## trigonal Ba3ZrCr2O9 in P-3m1, V_Cr^{0} defect, 30-atom cell, from the pure elements
BEEF-vdW results
remark: doubtful: it includes the strain energy of another functional's geometry
formation enthalpy: 6.61 eV

## cubic Pd3Sb2S2 in I213, Sb_S^{0} defect, 28-atom cell, from the pure elements
MS1 results
formation enthalpy: 0.52 eV

## hexagonal WNbS4 in P-6m2, V_Nb^{0} defect, 24-atom cell, from the pure elements
r2SCAN+rVV10 results
remark: doubtful: it includes the strain energy of another functional's geometry
formation enthalpy: 5.94 eV

## monoclinic CdHg2S3 in C2, Cu_i^{0} defect, 24-atom cell, from the pure elements
LDA results
remark: doubtful: it includes the strain energy of another functional's geometry
formation enthalpy: 0.99 eV

## Sr3Mg3Ga8 in C2/m, neutral Sr vacancy (site 1 of 2), 28-atom cell, from the pure elements
r²SCAN results
formation enthalpy: 2.85 eV

## tetragonal Y5SiSe4 in I4/m, V_Y^{0} defect (next to 5 Se and 1 Si), 30-atom cell, from the pure elements
GGA-PBEsol results
formation enthalpy: 2.12 eV

## VCl3 in P-31m, neutral Cu interstitial, 24-atom cell, V-rich
LDA results
remark: doubtful: it includes the strain energy of another functional's geometry
formation enthalpy: 0.64 eV

## triclinic MgSc2VO6 in P1, neutral native vanadium interstitial, 30-atom cell, from the pure elements
optPBE-vdW results
remark: doubtful: it includes the strain energy of another functional's geometry
formation enthalpy: 0.93 eV

## triclinic Sc5SiTe5 in P-1, V_Sc^{0} defect (site 2 of 3), 33-atom cell, from the pure elements
HSE results
remark: doubtful: it includes the strain energy of another functional's geometry
formation enthalpy: 3.01 eV

## Sn4Ge3Si3 in Cm, neutral Si vacancy (site 1 of 3), 30-atom cell, from the pure elements
rSCAN results
remark: doubtful: it includes the strain energy of another functional's geometry
formation enthalpy: 2.42 eV

## triclinic Sn2Ge5 in P1, V_Sn^{0} defect (site 2 of 4), 28-atom cell, Sn-rich
HSE results
remark: doubtful: it includes the strain energy of another functional's geometry
formation enthalpy: 2.90 eV

## cubic CaY6Se8 in Fm-3m, V_Se^{0} defect (6-fold site), 60-atom cell, from the pure elements
HSE results
remark: doubtful: it includes the strain energy of another functional's geometry
formation enthalpy: 3.93 eV

## tetragonal Hf5Al11 in P4mm, H_i^{0} defect, 32-atom cell, Hf-rich
GGA-PBEsol results
formation enthalpy: 0.02 eV

## tetragonal La4PtZn3 in P4/mmm, La_Zn^{0} defect (14-fold site), 32-atom cell, from the pure elements
r²SCAN results
formation enthalpy: 1.16 eV

## tetragonal Hf2GeAs3 in P-4m2, V_Hf^{0} defect, 24-atom cell, from the pure elements
PET-OMat-S (machine-learned potential) results
formation enthalpy: 4.53 eV

## Mo3InS3 in P63/m, neutral S vacancy, 28-atom cell, from the pure elements
GGA-PBEsol results
formation enthalpy: 3.22 eV

## cubic LaScAl2 in Fm-3m, Sc_La^{0} defect, 64-atom cell, from the pure elements
GGA-PBEsol results
formation enthalpy: -0.03 eV

## monoclinic Hf3Zr4N7 in C2/m, V_Hf^{0} defect (site 2 of 2), 42-atom cell, from the pure elements
GGA-PBEsol results
formation enthalpy: 3.25 eV

## Sc6PtCu5 in Cmmm, neutral Pt-on-Cu antisite (site 1 of 3), 36-atom cell, from the pure elements
PET-OMat-S (machine-learned potential) results
formation enthalpy: -2.05 eV

## tetragonal CrPd6In in P4/mmm, Pd_In^{0} defect, 32-atom cell, from the pure elements
r²SCAN results
formation enthalpy: 1.69 eV

## tetragonal Mg3Pt12Ag in P4/mmm, V_Pt^{0} defect (site 2 of 5), 32-atom cell, from the pure elements
optB88-vdW results
remark: doubtful: it includes the strain energy of another functional's geometry
formation enthalpy: 1.07 eV

## MgZn6Se5Te2 in R3m, neutral Se vacancy (site 1 of 5), 42-atom cell, from the pure elements
LDA results
remark: doubtful: it includes the strain energy of another functional's geometry
formation enthalpy: 3.73 eV

## hexagonal Rb2GeF6 in P63mc, Rb_i^{0} defect, 36-atom cell, from the pure elements
r2SCAN+D3(BJ)-ATM results
remark: doubtful: it includes the strain energy of another functional's geometry
formation enthalpy: 1.44 eV

## Sr4PbO5 in I4, neutral O vacancy (5-fold site), 40-atom cell, from the pure elements
SevenNet-0+D3(BJ) (machine-learned potential) results
formation enthalpy: 4.76 eV